First-principles data

* Li2CoP4O12 [C2/c]: r2SCAN+U ΔH_f -2.4 eV per atom
* orthorhombic Ba4BiI5 [Immm, #71]: r2SCAN+rVV10 ΔH_f -1.9 eV per atom
* rhombohedral CaCd2NpO6 [R3, #146]: r2SCAN+U ΔH_f -2.4 eV per atom
* tetragonal TiAg3Zn12 [P4/mmm, #123]: r2SCAN ΔH_f -0.1 eV per atom
* hexagonal YbMnGe [P-62m, #189]: r2SCAN ΔH_f -0.6 eV per atom
* tetragonal ZrTi2ZnC [P4/mmm, #123]: r2SCAN ΔH_f -0.5 eV per atom
* tetragonal BaAg4Zn2 [I4/mmm, #139]: r2SCAN ΔH_f -0.1 eV per atom
* tetragonal lanthanum(III) phosphate [I41/amd, #141]: r2SCAN ΔH_f -3.3 eV per atom [expt.: LaPO4 (monoclinic, P21/c): formation enthalpy = -1912.5 kJ/mol (298 K)]
* monoclinic C4N5S3Cl3 [P21/m, #11]: r2SCAN+rVV10 ΔH_f 0.1 eV per atom
* tetragonal Cs2CrSnCl6 [I4/mmm, #139]: r2SCAN+U+rVV10 ΔH_f -1.7 eV per atom
* triclinic C16H16O4S [P-1, #2]: r2SCAN+rVV10 ΔH_f -0.2 eV per atom
* Au2GeBr6 [C2/c]: r2SCAN+rVV10 ΔH_f -0.4 eV per atom
* C16H12Cl2O3 [Cc]: r2SCAN+rVV10 ΔH_f -0.2 eV per atom
* orthorhombic Sc2Se [Pnma, #62]: r2SCAN ΔH_f -1.1 eV per atom
* Rb4AgAuSb2 [C2/m]: r2SCAN+rVV10 ΔH_f -0.5 eV per atom
* Ga2TiI8 [C2/m]: r2SCAN+U+rVV10 ΔH_f -0.7 eV per atom
* tetragonal Co2Pd9Cu [P4/mmm, #123]: r2SCAN ΔH_f 0.0 eV per atom
* orthorhombic La3Mg3Ga8 [Immm, #71]: r2SCAN ΔH_f -0.6 eV per atom
* monoclinic ordered MoAs1.5P0.5 [Cm, #8]: r2SCAN ΔH_f -0.3 eV per atom
* monoclinic CoCrTe2 [P21/c, #14]: r2SCAN+rVV10 ΔH_f -0.2 eV per atom
* orthorhombic NiCu2 [Pnma, #62]: r2SCAN ΔH_f 0.0 eV per atom
* cubic CuNi5Te8 [F-43m, #216]: r2SCAN ΔH_f -0.2 eV per atom
* orthorhombic CaAg5Ga7 [Imm2, #44]: r2SCAN ΔH_f -0.1 eV per atom
* rhombohedral SrPdPtSn [R3m, #160]: r2SCAN ΔH_f -0.8 eV per atom
* tetragonal ZrMn4Pt15 [P4/mmm, #123]: r2SCAN ΔH_f -0.6 eV per atom
* KSr2NpCl8 [Pmmm]: r2SCAN+rVV10 ΔH_f -2.7 eV per atom
* trigonal Nb3MnGa2C2 [P3m1, #156]: r2SCAN ΔH_f -0.5 eV per atom
* triclinic Sr5Ca3Co6Fe2O24 [P1, #1]: r2SCAN+U ΔH_f -2.0 eV per atom
* orthorhombic Eu2YTaO7 [Cmcm, #63]: r2SCAN ΔH_f -3.4 eV per atom
* tetragonal Co2Rh4GaAl [P4/mmm, #123]: r2SCAN ΔH_f -0.5 eV per atom
* tetragonal Li2SrSnSe4 [I-42m, #121]: r2SCAN+rVV10 ΔH_f -1.3 eV per atom
* Sr5Pd2Ag2 [Cmce]: r2SCAN ΔH_f -0.4 eV per atom